First-principles data

crystal & symmetry & system & functional & remark & result & experimental value \\
\hline
GaAlNAs & P3m1 & - & PBEsol & - & room-temperature resistivity 41 μΩ-cm & - \\
GePb$_2$S$_8$Si & C2/m, #12 & - & r2SCAN & - & average distance from the S site to its first coordination shell 2.611 angstrom & - \\
BrClSr & R$\bar{3}$m, #166 & +1% biaxial (11$\bar{2}$0) strain at constant perpendicular cell length & PBEsol & - & static dielectric constant κ 9 & - \\
Br$_6$HfRu & P$\bar{3}$1m, #162 & - & TM & doubtful & direction-averaged hole mass m$_h$ (harmonic mean) 8.243 m0 & - \\
Ga3Al2P2Bi3 & R3m & - & PBEsol & metallic, and in good metals electrons carry most of the heat; the lattice part leaves out scattering by electrons, so may be too high & lowest ω$_{opt}$(Γ) (< 0 if imaginary) 24.56 cm-1; average lattice thermal conductivity at room temperature 4.729 W/m·K; phonon thermal conductivity perpendicular to the c-axis at room temperature 6.001 W/m·K; orientation-averaged phonon thermal conductivity at room temperature for isotopically pure material 4.743 W/m·K & - \\
Ag$_2$SeTe$_2$ & C2/m, #12 & - & PBEsol & - & E$_{form}$ 0.0 eV atom⁻¹ & - \\
As$_7$B$_2$Ga$_2$In$_3$ & R3m, #160 & - & PBEsol & - & V/N 22 Å^3/atom & - \\
CGeSc$_2$Ti & P4/mmm, #123 & - & PBEsol & without LO-TO splitting & ω$_{max}$(Γ) 624 cm-1 & - \\
Al$_3$MgO & Pm$\bar{3}$m, #221 & - & MACE-MPA-0 (machine-learned potential) & doubtful: the cell is unstable against strain in DFT & G$_{VRH}$ 12.48 GPa; Young's modulus (Voigt–Reuss–Hill average) 36.82 GPa; elastic constant C$_{11}$ 260.1 GPa; elastic constant C$_{12}$ 231.8 GPa; elastic constant C$_{44}$ 11.50 GPa; ν$_{VRH}$ 0.475 & - \\
GaMg$_3$O$_6$Sc & R3m, #160 & - & MACE-MPA-0 (machine-learned potential) & without LO-TO splitting & ω$_{max}$(Γ) 617 cm-1 & - \\
CdCl$_6$KSb & P312, #149 & -1% (0001) biaxial strain & HSE06 & - & calculated direct band gap 4.356 eV; total energy per atom referenced to zero strain 0.690 meV/atom; mean biaxial stress (tension positive) -0.343 GPa & - \\
CrNZr & P4/nmm, #129 & - & r2SCAN & - & V/N 12 Å^3/atom & - \\
cubic antiperovskite Ca$_3$GeO & Pm$\bar{3}$m, #221 & - & HSE06 & - & lowest ω$_{opt}$(Γ) (< 0 if imaginary) 115.2 cm-1 & - \\
CuAl2-type NiZr$_2$ & - & under uniaxial strain of +1.5% in the [110] direction & HSE06 & - & calculated electronic band gap 0.0 eV & unstrained NiZr2 (I4/mcm): band gap = 0 eV (a metal, no gap) \\
ordered Cd$_{0.8}$Hg$_{0.2}$Se & R3m, #160 & - & PBEsol & without LO-TO splitting & ω$_{max}$(Γ) 193 cm-1 & - \\
HfOSTi & P$\bar{3}$m1, #164 & - & PBEsol & without LO-TO splitting & ω$_{max}$(Γ) 467 cm-1 & - \\